Simulation summary

We ran DFT (PBEsol) on the ordered Ga0.5Al0.5N (100) surface [Pca2_1, No. 29] (13.6 Å thick layer) and found that its CBM depth below vacuum is 3.51 eV.
We ran BEEF-vdW on the AlCo2Mn (110) surface [Fm-3m, No. 225] (6.0 Å thick layer) and found that its N(E) within ~0.2 eV of EF is 0.838 states/eV per atom, its spin polarization ratio near the Fermi energy is 10.95 % and its largest local spin magnetic moment μ_spin is 3.174 μB.
When the PdCa2 (10-10) surface [P-62m, No. 189] (6.8 Å thick layer) is calculated with r2SCAN meta-GGA, the nearest-neighbor distance averaged over all atoms is 2.847 Å, the slab thickness between the outermost nuclei is 5.745 Å and the min. internuclear distance is 2.788 Å.
We ran HSE06 hybrid DFT on P substituting for Ga in Ga2S2Te [I41md] (1 in 12) and found that its calculated largest Eg near the Fermi energy is 2.340 eV and its calculated HOMO-LUMO gap is 2.340 eV.
We ran PBEsol+D3(BJ) on the Ge3Se4 (010) surface [C2/m, No. 12] (7.4 Å thick layer) and found that its ionization potential is 5.20 eV.
We ran r2SCAN meta-GGA on a neutral O interstitial in NaFeAlH6 [P312] (72-atom cell) (remark: doubtful: the cell's symmetry or starting geometry may have kept it from a lower structure) and found that its largest local spin magnetic moment μ_spin is 0.295 μB.
We ran HSE06 hybrid DFT on Al9CuNi2Pt3 [P3m1, No. 156] and found that its N(E) within ~0.4 eV of EF is 0.167 states/eV per atom.
When the CuSrSF (100) surface [P4/nmm, No. 129] (13.6 Å thick layer) is calculated with SG4 (remark: doubtful: it includes the strain energy of another functional's geometry), the surface energy σ is 0.59 J/m^2.
When K6Pt3Ge2C16N18 [C2/m] (middle pair) is calculated with N12 (remark: doubtful: it includes the strain energy of another functional's geometry), the energy of the pair relative to the two isolated defects is -2.860 eV.
When a thin (10-11)-oriented layer of In2Ti3 (film thickness ~8 Å, {411}-oriented with respect to the parent cubic axes, Al in place of the outermost In) is calculated with DFT (PBEsol), the net magnetization is 0.43 μB/atom.
When Ni3Fe2Mn [Amm2, No. 38] is calculated with DFT-LDA, the net magnetization is 1.34 μB/atom.
We ran r2SCAN meta-GGA on Ta2V3Cu [R-3m] and found that its calculated band gap is 0.00 eV.
When a neutral Hf-on-Rh antisite in Hf3Rh2In3 [P31m] (48-atom cell) is calculated with r2SCAN+SOC, the N(E) within ~0.4 eV of EF is 0.493 states/eV per atom.
When ZnCd5O6 [C2/m, No. 12] is calculated with HISS, the calculated minimum direct band gap is 2.061 eV.
When ZrPd2Al5 [I4/mmm] is calculated with OFR2, the N(E) within ~0.2 eV of EF is 0.203 states/eV per atom.
We ran DFT (PBEsol) on Fe2RuCaBa2O9 [P-3m1, No. 164] and found that its ΔHf is -1.97 eV per atom.